DFT results

Formula & Space group & System & Functional & Volume per atom [Å³/atom] \\
\hline
CoPtSi4 & P4/mmm & at 9 GPa & BLYP & 15 \\
Mg₂ZnC₃N₆ & C2/m & - & r2SCAN & 11 \\